First-principles data

Compound; Case; Theory; Remark; Isotropic ⁵⁵Mn hyperfine coupling a [MHz]; Axial ⁵⁵Mn hyperfine coupling b (A∥ = a + 2b) [MHz]
wurtzite gallium(III) nitride; defect pair of a scandium substitutional on gallium and a manganese substitutional on gallium, charge -1, spin 5/2, about Cs symmetry, nucleus: Mn with 4 N at 2.06 to 2.08 Å, part of the defect and with the most spin; HSE; "transition-metal guests' couplings missed their lab check; the orbital term is left out, and may be large"; -107; -0.37